1. V₃GaO₈ (Cm), ferromagnetic: PBEsol largest spin moment on one atom 0.916 μB
2. Cr₂OSBr₂ (Pmmn), at 0.5 GPa: PBEsol+DMFT largest lasting moment of a d shell in the paramagnet 3.085 μB, largest instantaneous moment of a d shell 3.262 μB
3. Pt₇Ag₄ (C2/m): EAM (force field) bulk modulus 201 GPa
4. In₂SnF₄ (I4/mmm): r²SCAN+rVV10 onset of strong absorption (10 per μm) 2.125 eV, reflectance at 589 nm 34.35 %, refractive index at 589 nm 3.784, extinction coefficient at 589 nm 0.408, refractive index at 193 nm 1.427, extinction coefficient at 193 nm 0.858
5. Sc₂Se₃ (R3̄): PBEsol electron effective mass 0.95 electron masses
6. Ti3Pd2PtIn3 (P-62m), +3.6% uniaxial strain along [0001], other dimensions held: HSE06 (remark: doubtful) energy relative to the unstrained cell 11.28 meV/atom, uniaxial stress, positive in tension 5.436 GPa
7. RbPbRhF6 (F-43m), at 4 GPa: LDA (remark: doubtful) hole mass (harmonic mean over directions) 4.243 m_e
8. NaCP (Cm), at 0.5 GPa: PBEsol (remark: doubtful) hole mass (harmonic mean over directions) 1.646 m_e